Calculated properties

formula  space group  case  theory  remark  result
P21/c monoclinic phase of ZrO2 with Ca dopants at 6.25% of cation sites and charge-neutralizing O vacancies at 3.12% of sites  -  no applied stress, one SQS realization with cell contents Zr30Ca2O62  r2SCAN+rVV10  not checked against measurements  Hill bulk modulus, B_H 197 GPa; shear modulus G (VRH) 85 GPa
bare Pnma-NiSi(010) (shortest cell edge along b)  -  N atom (bonded to H and 2 C, and to Si of the surface) of intact adsorbed HNEtMe, adsorption density 0.89 nm⁻²  r2SCAN on r2SCAN+rVV10 geometries  the thin slab distorts; the surface is metastable, as it has a lower form  Bader charge on N in the ground state -1.38 e; Bader charge on N in the core-hole state, including the charge of the hole -1.32 e; Bader electrons gained by the adsorbate upon core-hole creation (overestimates the charge transfer) 0.37
the gas-phase reaction Si(NMe2)2 → Si(NMe2) + NMe2  -  -  ωB97M(2)//PBE0-D3(BJ)  not checked against measurements  BDE at 298 K 355.6 kJ mol⁻¹
initially bare Al(111), after adsorbing 3.6 Br per nm²  -  0.83 nm² cell  r2SCAN+rVV10  this method missed its lab check on level shifts  work function 4.99 eV; Δφ vs. the unmodified surface 0.80 eV
InGaZnO4 quenched into the amorphous state at 270 K ps⁻¹  -  nearest metal to an H on metal at interstitial H (charge -1)  HSE06 ΔSCF on r2SCAN geometries  not checked against measurements; a learned potential made the glass; without the cell's charged background, about 0.2 eV higher per unit of positive charge; some sites aren't minima in HSE06; some sites include a lasting rearrangement of the glass; most sites probably have a lower form  site-averaged Zn 2p CLS (14 Zn sites, site BE minus mean Zn BE in the defect-free film) 0.01 eV; lowest Zn 2p chemical shift from the mean zinc binding energy in the defect-free film (14 sites where the atom is zinc) -0.75 eV; XPS binding-energy shift of Zn 2p from the zinc average in the defect-free film (highest value among 14 sites where the probed atom is Zn) 0.65 eV; mean core-level binding-energy shift ΔE_B of Zn 2p (9 sites bonded to 3 O and 1 H, zero at the Zn average of the defect-free film) -0.07 eV; mean core-level binding-energy shift ΔE_B of Zn 2p (4 sites bonded to 4 O and 1 H, zero at the Zn average of the defect-free film) 0.10 eV
the reaction SiI3CH2CHCH2* → SiI2CH2CHCH2* + I* on Si-terminated IrSi(011) (axes b < a < c)  -  -  harmonic transition-state theory on RPBE//rev-vdW-DF2  -  log10 of the reverse reaction rate per site in s⁻¹ at unit coverages and 300 °C -7.8; log10 of the reactive sticking probability at 300 °C -13.8
the reaction SiH2Cl* → SiH2* + Cl* on Si-terminated C49-TiSi2(021) (axes a < c < b)  -  -  RPBE//rev-vdW-DF2  not checked against measurements  reaction energy E_rxn, non-interacting separate adsorbates -0.11 eV
wurtzite-structure GaN containing 8.33 at.% beryllium and 8.33 at.% titanium relative to total cations  -  zero stress, single Ga40Be4Ti4N48 SQS, monodomain state  DFT (PBEsol)  not checked against measurements  stiffness tensor element c11 328 GPa; stiffness tensor element c12 128 GPa; stiffness tensor element c13 101 GPa; stiffness tensor element c33 350 GPa; stiffness tensor element c44 86 GPa
aqueous [HfCl2(OH)3(H2O)]⁻  -  octahedral, singlet  B3LYP-D4/C-PCM with 12 explicit outer waters  -  mean Hf–Cl bond distance 2.578 angstrom; Hf–O(H) bond length (avg.) 2.043 angstrom; mean Hf–O(H2O) bond length 2.255 angstrom; number of H-bonds donated to outer-shell waters 4; number of hydrogen bonds accepted from outer-sphere water molecules 8
aqueous conversion of [ZrCl(H2O)7]³⁺ (dodecahedral, singlet) to [ZrCl(H2O)6]³⁺ (capped trigonal prismatic, singlet)  -  liquid water as the balancing species  ωB97M-V/SMD//B3LYP-D4 with no outer waters  not checked against measurements  standard ΔG at 25 °C 13.7 kJ mol⁻¹
unsupported 6-cation-layer slab model of the rutile (P42/mnm) TiO2 (100) surface  -  2×2 supercell, 1 H2O adsorbed on each surface per 54 Å² cell  LDA on r2SCAN+rVV10 geometries  the same calculation in r2SCAN+rVV10 missed its lab check  specific surface energy (mean of both faces, relative to the crystal and free H2O at 0 K) 0.6 J/m²; total-energy change on adsorption per H2O added to the pristine slab (negative if stabilizing) -1.565 eV
TiN(111), with a full layer of NH in the places of the next N  -  RuO4 adsorbed, 0.93 nm² cell, gas at 10 Pa  transition-state theory on rev-vdW-DF2//r2SCAN+rVV10  not checked against measurements; a structure isn't fully relaxed; includes a rearrangement of the surface  log10(equilibrium coverage) of the molecularly adsorbed species at 250 °C, as a fraction of sites and with reactions neglected 0.0
Si replacing Co at the coincidence heterointerface of CoSi(001) in the B20 structure and the N-terminated (111) face of TiN  -  6:15 surface-cell coincidence at 0° rotation, TiN strained by 1.5% and -2.4%, one antisite atom per 1.15 nm²  RPBE  the same calculation in r2SCAN missed its lab check; an idealized interface, with no sites tried inside the TiN; the host has moments that may be an artifact; the interface was relaxed in a higher electronic state  ΔW_sep per antisite (Rice–Wang), antisite on the TiN fracture surface, negative if embrittling -0.66 eV
zircon-type O4SiZr  -  complex of a H interstitial defect and a substitutional F impurity at the O site (H_i–F_O), ground-state structure at each charge state q  DD-r2SCAN  the supercell may bias an open shell's anisotropy; not checked against measurements  min eig(P_ij), elastic dipole tensor, q = -1, E_F − E_VBM = 0 (positive for expansion) 5.4 eV; intermediate principal value of the elastic dipole tensor (positive = expansive) for charge state -1, Fermi level at the VBM 7.7 eV; largest elastic dipole eigenvalue at charge -1, Fermi energy at the valence-band maximum (positive if the lattice expands) 16.1 eV
O3PbZr  #55  substitutional Al impurity at the Pb site (AlPb), 4h lattice site, 8-fold coordinated by oxygen, mean distance 2.73 Å, best-case growth for forming this defect, aluminum chemical potential at -4.53 eV and lead at 0 eV with respect to their elemental values  r2SCAN with HSE06 band edges  not checked against measurements  defect formation energy at the valence band maximum (q = +1) 0.05 eV; defect formation energy at the valence band maximum (q = -1) 7.69 eV; formation energy with the Fermi level at midgap 1.97 eV
(Al, Cl) co-doped rutile TiO2 with 1 Al replacing Ti and 1 Cl replacing O in 16 formula units  -  energetically preferred among the configurations studied, no residual stress, space group No. 8 (Cm), a ≤ b (ideal rutile host axes), monodomain at 0 K with strain held fixed  DFT-LDA  the same calculation in r2SCAN+rVV10 missed its lab check; the rutile cell can't hold a distortion that may lower it; a very soft mode makes the permittivity uncertain along one axis; the cell is polar, so this may be a frozen ferroelectric's response; undoped rutile TiO2 comes out much too soft  lowest principal value of the static dielectric constant κ 131; intermediate principal static relative permittivity 142; maximum principal static relative permittivity 730
gas-phase reaction AlCl2(NiPr2) → AlHCl2 + iPrN=CMe2  -  -  ωB97M-V//PBE0-D3(BJ)  not checked against measurements  reaction enthalpy ΔH_r at T = 298 K 155.2 kJ mol⁻¹; Gibbs energy change on reaction at 298 K and 1 bar 97 kJ mol⁻¹; Gibbs energy change on reaction at 500 K and 1 bar 57 kJ mol⁻¹; Gibbs energy change on reaction at 700 K and 1 bar 16 kJ mol⁻¹
AlH(CH3)Br(ads) → AlH(CH3)(ads) + Br(ads) on Al-terminated Al3Ta(110)  -  -  r2SCAN+rVV10//rev-vdW-DF2  this method puts whole depositions too far uphill  reaction energy E_rxn, non-interacting separate adsorbates 0.44 eV
bare (110) face of tungsten  -  trimethylamine adsorbed, surface cell area 1.13 nm², p = 10 Pa  transition-state theory on r2SCAN+rVV10  -  log10(equilibrium coverage) of the molecularly adsorbed species at 250 °C, as a fraction of sites and with reactions neglected -0.2
AsOCl⁺ + Cl + 2e⁻ channel in electron ionization of gaseous AsOCl2  -  -  B2GP-PLYP-D3(BJ)//ωB97X-D3(BJ)  not checked against measurements  thermochemical threshold at 0 K 11.91 eV
aqueous C3H4O4  -  singlet, protonated at carboxyl O ×2; ligand, in any protonation state: malonate  ωB97M-V/SMD//B3LYP-D4 with 12 explicit outer waters  -  average total IAO charge on the outer-sphere water molecules 0.10 e
non-crystalline SiC hydrogenated to 42 at.% H (cell formula Si40C44H60)  -  reaction Si-Si + H2O → Si-OH + H-Si of one molecule with one Si-Si bond, at one 2.31 Å bond picked as typical, with the attacked Si bonded to 1 H, 2 C and 1 Si, and the leaving Si to 2 C and 2 Si at angles of 103°, 113° and 114° to the bond, before the molecule comes  r2SCAN+rVV10  the glass is a bond-switching model  Bader effective charge of the Si being attacked 2.11 e; net Bader charge on the departing Si 1.54 e
amorphous-like RuO2 layer on Ru(0001) with 3.8 surface OH per nm² (modelling Ru's native oxide)  -  reaction [C2H3O2]* + HfCl4 → Cl* + [C2H3O2]HfCl3* at a full inhibitor layer of acetic acid (bound by AcOH + OH* → C2H3O2* + H2O; 3.8 per nm²), surface cell area 1.57 nm², p = 10 Pa  transition-state theory on rev-vdW-DF2//r2SCAN+rVV10  not checked against measurements; from a constrained structure, not a true saddle; its electronic state is in doubt; one patch of a glass that a learned potential made; other bonds change too; the product can fall back, so it assumes a further step that takes 1 s; with estimated vibrations  common logarithm of the net per-site reaction rate in s⁻¹ at 150 °C, competition from other reactions ignored -20.6; common logarithm of the net per-site reaction rate in s⁻¹ at 250 °C, competition from other reactions ignored -17.0; common logarithm of the net per-site reaction rate in s⁻¹ at 350 °C, competition from other reactions ignored -16.4
near-interface C dangling bond with three Si back-bonds at SiO2 on both polar faces of 4H-SiC, in model 3  -  4H-SiC(000-1) C-face/SiO2, interface no. 2, 1.0 Å on the semiconductor side  HSE06 hybrid DFT  one site in one model  net spin moment, q = -1 0.00 μ_B; d_min of the C atom (bond to Si, q = -1) 1.782 angstrom; IAO atomic charge of C for the defect in charge state -1 -1.20 e